vdW-DF-cx predicts that a neutral vacancy on the Mg sublattice in Mg<sub>2</sub>Ni<sub>3</sub>Ga in No. 166 (24-atom host supercell, chemical potentials taken from the elemental phases) (remark: doubtful: it includes the strain energy of another functional's geometry) has a defect formation energy of 2.31 eV.